Within DFT (PBEsol), LaAuGa2Al4 (space group #123) is found to have a bulk elastic modulus of 91 GPa.
Within HSE06 hybrid DFT, TiMo2 (space group P63/mmc) is found to have a bulk elastic modulus of 215 GPa.
Within SevenNet-0 (machine-learned potential), Ca2GeO4 (space group #14) is found to have a bulk elastic modulus of 84 GPa.
Within PET-OMat-S (machine-learned potential), CaZr2Mo (space group #123) is found to have a bulk elastic modulus of 56 GPa.